1. a-HfO2 overlayer on an a-InGaZn4O7 underlayer, int. 2: TASK (remark: one small model of the interface; the same calculation in HSE06 missed its lab check) valence band offset (VBM of amorphous InGaZn4O7 less that of amorphous HfO2) 0.20 eV, conduction band offset (CBM of amorphous HfO2 less that of amorphous InGaZn4O7) 2.87 eV
2. a single Co adatom at an A step (with a square microfacet) of Al(111): transition-state theory on PBEsol with r2SCAN+rVV10's prefactor (remark: the same calculation in r2SCAN+rVV10 missed its lab check on barriers; the adatom is metastable, as it's lower once it enters or rearranges the surface) rate per path of hopping on the terrace (25 °C) 4.1e+08 s⁻¹, rate per path of hopping on the terrace (100 °C) 2.5e+09 s⁻¹, rate per path of hopping on the terrace (250 °C) 2e+10 s⁻¹, rate per path of hopping on the terrace (400 °C) 6.3e+10 s⁻¹
3. unsupported 8-cation-layer (101) slab cleaved from ferroelectric o-ZrO2 (Pca21), polar axis along c, N-for-O substitution on the positive face and H⁺ adsorption on the negative face, 1 of each per 37 Å² cell: r2SCAN on r2SCAN+rVV10 geometries (remark: not checked against measurements) surface energy (mean of both faces, relative to the crystal and free NH3 and H2O at 0 K) 1.92 J/m2, energy relative to the bulk monoclinic (P21/c) phase and free NH3 and H2O at 0 K 605.7 meV per cation, energy of the crystal that it was cut from relative to the bulk monoclinic (P21/c) phase 50.0 meV per cation, energy change from the bare film (per pair of charges put on the faces, taking up NH3 and giving off H2O, negative if favorable) 0.091 eV
4. Mo/N-terminated β-Mo2N(001) with adsorbed Mo(NH2)(OH): rev-vdW-DF2 (remark: the program warned about an electronic state) shortest bond from adsorbate Mo to surface Mo 2.29 Å, shortest bond from adsorbate N to surface Mo 2.17 Å, shortest bond from adsorbate O to surface Mo 2.15 Å, Mo-N bond length within the adsorbate 2.09 Å, N-H bond length within the adsorbate 1.03 Å, Mo-O bond length within the adsorbate 2.05 Å
5. gaseous HfI(NMe2)⁻, doublet, anion of: (dimethylamido)iodohafnium: ωB97X-D3(BJ) zero-point energy 2.205 eV
6. inward hydrogen diffusion at TiSi2(111) (C54 phase, Si-terminated), axes a < b < c, 1.5 H atoms/nm², from its most stable site on the surface to that up to 2.15 Å deep: r2SCAN+rVV10 on rescaled rev-vdW-DF2 geometries (remark: not checked against measurements; the clean surface is partly reconstructed) overall barrier (without zero-point energy) 0.81 eV
7. asymmetric 35.4° Σ27 (1 -4 1)/(-11 -4 5) CSL boundary containing Ni in place of Al in CsCl-type NiAl, lowest-energy of the configurations sampled, 7.66 antisite atoms nm⁻²: GGA-PBEsol (remark: not checked against measurements; may depend on the cell's size) segregation energy from a substitutional site in bulk NiAl (negative if bound) (mean per antisite atom) -0.37 eV
8. single gas-phase pair of neutral B and P atoms, lowest state found, referenced to the free atoms: scalar-relativistic Hartree-Fock (remark: not checked against measurements) interaction energy (0.7 Å apart) 84.99 eV, interaction energy (0.8 Å apart) 56.26 eV, interaction energy (0.9 Å apart) 37.43 eV, interaction energy (1 Å apart) 24.02 eV, interaction energy (1.1 Å apart) 14.51 eV, interaction energy (1.2 Å apart) 8.118 eV
9. WSi2 (tungsten silicide), step running along the [1-11] direction on the (110) facet, C11b structure, unreconstructed, one layer high, from the vicinal (2 1 -1) surface with terraces 5.9 Å wide, third lowest-energy edge termination in PBEsol at midway chemical potentials, whose least coordinated atom is W with 5 neighbours, with 1 fewer Si atom per period than the crystal and its terraces would have, for the Si atom with 7 neighbours within 3.13 Å: GGA-PBEsol outward displacement from the bulk site (normal to the vicinal surface) -0.02 Å, mean change in its bond lengths from the bulk -0.3 %
10. gas-phase dissociation Ta(NtBu)(OH)2 → Ta(OH)2 + NtBu: B2GP-PLYP-D3(BJ)//ωB97X-D3(BJ) (remark: not checked against measurements; a ground state's spin is unsure; spin-contaminated) bond dissociation energy at 0 K 6.01 eV
11. O-covered Rh(100) at a coverage of 13.9 O atoms/nm², starting from the clean surface, 1.15 nm² surface cell: r2SCAN+rVV10 (remark: a rebuilt layer, which a real surface needn't reach; from a provisional projection; its electronic state is in doubt) mean ICOHP of the intact back bonds to Rh before the modification (surface Rh bonded to 3 O of the added atoms) -1.35 eV, mean ICOHP of the intact back bonds to Rh after the modification (surface Rh bonded to 3 O of the added atoms) -0.90 eV
12. interstitial O in amorphous InGaZnO4 (cooling rate of 3 × 10¹² K/s), where the defect of charge 0 is a peroxide species, first O coordinated to Ga at 1.93 and 1.94 Å, second to In at 2.25 Å and Zn at 2.38 Å: DD-PBE0 (remark: a learned potential made the glass; not checked against measurements, and a related check on crystals missed; a single hole may be bound too weakly; one site in one model) transition level below conduction band (0/-1) 0.92 eV, transition level below conduction band (-1/-2) 1.50 eV, transition level above valence band (0/-1) 2.58 eV, transition level above valence band (-1/-2) 2.00 eV
13. aqueous Ge-Si scission with F⁻ as the etching species (Ge(GeH3)(SiH3)(OH)-SiH3 cluster for SiGe), direct mechanism with no adduct intermediate, 3 additional explicit waters, etchant concentration 1 mol/L: LC-ωPBE-D3(BJ)/SMD//B3LYP-D4 (remark: this method missed its lab check; the change with temperature is unreliable; rough, as its top isn't a saddle; ωB97M-V's barriers for Ge and SiGe are far above those from measured etch rates) log10 of the Eyring rate per bond in s⁻¹ (80 °C, 1 mol/L of etchant) -12.7
14. initially clean rutile SnO2(110) with 7.0 adsorbed HCl molecules per nm², 1.29 nm² surface cell: r2SCAN+rVV10 (remark: a rebuilt layer, which a real surface needn't reach; sensitive to the slab's thickness) shift of the vacuum level from the unmodified surface (against the potential deep in the slab) 0.36 eV
15. single tungsten atom on the (111) face of palladium: GGA-PBEsol (remark: the same calculation in r2SCAN+rVV10 missed its lab check on barriers) hopping diffusion barrier in the easiest direction 0.060 eV
16. dissociation of adsorbed SiBrCl3 into SiBrCl2* and Cl* on Si-terminated Mo5Si3(110): optB88-vdW//rev-vdW-DF2 (remark: the same calculation in rev-vdW-DF2 missed its lab check) activation barrier from the adsorbed reactant 0.56 eV, energy of the transition state relative to the gas-phase reactant 0.00 eV
17. reaction Ti(N(CH3)2)4(g) + 3 [Al(CH3)2Cl]2(g) + 5/2 H2(g) → Al3Ti(s) + 3 Al(CH3)Cl2(g) + 4 CH3NCH2(g) + 9 CH4(g): ωB97M-V with measured sublimation enthalpies and rev-vdW-DF2's formation energy of the solid (remark: this method missed its lab check) reaction enthalpy at 298 K 3.37 eV
18. Ni2Si (dinickel silicide) (space group Pnma, #62), (101) surface plane, outer planes as cut: Ni/Ni/Ni/Si at depths of 0.0/0.3/0.4/0.7 Å, axes: 5.0 × 3.7 × 7.0 Å: r2SCAN+rVV10//rev-vdW-DF2 (remark: not checked against measurements) surface energy (at mid-range chemical potentials) 3.16 J/m2
19. Ru-rich antiphase boundary formed on (1 1 1) between domains of CsCl-type RuAl displaced by 1/2[1 -1 1]: r²SCAN (remark: not checked against measurements) antiphase boundary energy (at the chemical potential of elemental Al) 2.188 J/m²
20. hexagonal gallium(III) nitride, H_i, charge state -1, free-carrier scattering neglected, defect concentration 1 × 10²⁰ cm⁻³, directionally averaged: PBEsol (partly with r2SCAN force constants) + T-matrix and Boltzmann transport (remark: the same calculation in r2SCAN missed its lab check on dopants that give free carriers; the defect's scattering is probably a little low) lattice thermal conductivity at 300 K (with only the defect's force-constant change, as if it had no mass) 151 W/(m K)
21. dissociation step *CNH → *NH + *C on the (110) facet of W: r2SCAN+rVV10//rev-vdW-DF2 (remark: the same calculation in rev-vdW-DF2 missed its lab check) activation barrier from the adsorbed reactant 0.99 eV
22. titanium-doped ZrO2 in the polar Pca2_1 phase, Ti on 6.25% of cation sites, (001) growth plane, -1% biaxial strain, disorder represented by a single quasi-random Zr30Ti2O64 supercell: r2SCAN+rVV10 mean Bader charge of Ti 2.36 e, mean Bader charge of Zr 2.69 e, mean Bader charge of O -1.33 e
23. m-hafnium dioxide, V_O, 4-coordinate O site, mean O–Hf bond length 2.20 Å, spin-only moments 1 μB (charge +1) and 0 μB (charge 0), charge +1 in a higher-lying local minimum: HISS + one-dimensional multiphonon theory with HSE06 coupling (remark: other routes probably dominate; such values missed their lab check badly, and real capture can be far faster) direct multiphonon capture cross-section at 300 K (electron capture at charge +1) 1.3e-17 cm²
24. gas-phase dissociative electron attachment e⁻ + ZnMe(OH) → ZnMe + OH⁻: CCSD(T)//ωB97X-D3(BJ) (remark: not checked against measurements) thermochemical threshold energy at 0 K 2.73 eV
25. gaseous TiCl4(OMe2)⁻, doublet, anion of: tetrachloro(dimethyl ether)titanium: ωB97X-D3(BJ) largest Cl-Ti-O angle 176 degrees
26. transition state for the protolysis reaction TiF4 + CH3CH(CH3)OH → Ti(CH3CH(CH3)O)F3 + HF in the gas phase, on the S = 0 spin surface: ωB97X-D3(BJ) H-F distance (forming bond) 1.12 Å, H-F Mayer bond order (forming bond) 0.52
27. otherwise H-terminated Si(110), reaction CH3* + H* → CH4(g) (recombinative desorption) at two top atoms that surface each other across a trough (Si-CH3 and Si-H), 1.25 nm² surface cell: transition-state theory on HSE06-D3(BJ)//r2SCAN+rVV10 (remark: r2SCAN+rVV10 missed its lab check on barriers) log10 of the rate constant of crossing the barrier in s⁻¹ (from the start of the path, 400 °C) -8.4, log10 of the rate constant of crossing the barrier in s⁻¹ (from the start of the path, 600 °C) -3.4, log10 of the rate constant of crossing the barrier in s⁻¹ (from the start of the path, 800 °C) -0.2, log10 of the rate constant of crossing the barrier in s⁻¹ (from the start of the path, 1000 °C) 1.9
28. Zr2Si (dizirconium silicide) (space group I4/mcm, #140), exchange of a host Zr atom with a neighboring Zr vacancy, jump vector (0.18, 0.18, -0.5) in fractional coordinates, jump length 3.17 Å: RPBE (remark: not checked against measurements; not relaxed in its magnetic state) energy barrier 1.56 eV
29. supported Au_4 cluster on bare θ-TaN(0001), Ta-terminated, minimum-energy configuration found, non-reacted with the surface: GGA-PBEsol (remark: the same calculation in r2SCAN+rVV10 missed its lab check) binding energy per atom against isolated adatoms (positive if bound) -0.01 eV, energy to detach one atom as an isolated adatom -0.02 eV, energy per atom relative to the bulk metal -0.87 eV, binding energy per atom against free atoms (positive if bound) 4.60 eV, energy to split into adsorbed clusters of 2 and 2 atoms 0.03 eV
30. CH3CHNCH3 adsorbate on Si-terminated RhSi(011) with the MnP structure (lattice axes b < a < c): r2SCAN+rVV10//rev-vdW-DF2 (remark: the same calculation in rev-vdW-DF2 missed its lab check) adsorption energy (negative if bound) -1.77 eV, formation energy (against CH4(g), NH3(g) and H2(g)) 2.13 eV
31. isolated K atom on a suspended pristine 1H-TaS2 monolayer, initial adsorption site, periodic layer of 48 atoms per supercell: rev-vdW-DF2 work function (on the atom's side) 4.56 eV
32. beta-carborundum, B_i, defects of charge +3 at 1 × 10²⁰ cm⁻³, no scattering by free electrons or holes: PBEsol (partly with r2SCAN force constants) + T-matrix and Boltzmann transport (remark: the same calculation in r2SCAN missed its lab check on dopants that give free carriers; the defect's scattering is probably a little low) mean phonon-defect scattering rate (2 THz) 0.029 ns⁻¹, mean phonon-defect scattering rate (3 THz) 0.18 ns⁻¹, mean phonon-defect scattering rate (4 THz) 0.71 ns⁻¹, mean phonon-defect scattering rate (6 THz) 6.5 ns⁻¹, mean phonon-defect scattering rate (8 THz) 68 ns⁻¹, mean phonon-defect scattering rate (12 THz) 180 ns⁻¹